Computed values

We ran DFT (LDA) on a neutral N interstitial defect (Nᵢ) in Nb₂SSe₃ (space group P6̄m2, #187) (36-atom cell) and found that its electronic DOS in a window of about ±0.4 eV centered on the Fermi energy is 0.620 states/eV per atom.
We ran DFT (PBEsol) on the CoAg₃Cu₂ (112̄0) surface (space group P3m1, #156) (4.1 Å film) and found that its degree of spin polarisation around E_F is -35.72 % and its maximum local spin moment is 1.883 Bohr magnetons.
We ran DFT (r2SCAN) on Mg3S2Se (space group Cm) and found that its formation enthalpy is -1.59 eV atom⁻¹.
We ran vdW-DF on the BaLaNO (112̄0) surface (space group R3m, #160) (11.3 Å film) and found that its VBM depth below vacuum is 1.68 eV.